Calculated properties

| Formula | Case | Functional | Remark | Result |
|---|---|---|---|---|
| freestanding (011)-oriented Hf0.5Zr0.5O2 thin film 12 cation layers thick, cut from the ferroelectric orthorhombic Pca2_1 phase | polarization along the c axis, alternating Hf/Zr layers, bare surfaces | r²SCAN+rVV10 | not checked against measurements; it may have no barrier to the lower form; only metastable | spacing between cation layers 7 and 8 (counted from the polarization's positive face) 1.791 Å; spacing between cation layers 8 and 9 (counted from the polarization's positive face) 1.836 Å; spacing between cation layers 9 and 10 (counted from the polarization's positive face) 1.716 Å; spacing between cation layers 10 and 11 (counted from the polarization's positive face) 1.957 Å; spacing between cation layers 11 and 12 (counted from the polarization's positive face) 1.506 Å |
| freestanding (101)-oriented ZrO2 thin film 8 cation layers thick, cut from the ferroelectric orthorhombic Pca2_1 phase | bulk P along [001], HF surface density of 1 per 37 Å² on each of the two faces | r²SCAN+rVV10 | not checked against measurements; it may have no barrier to the lower form; only metastable | spacing between cation layers 7 and 8 (counted from the polarization's positive face) 1.691 Å |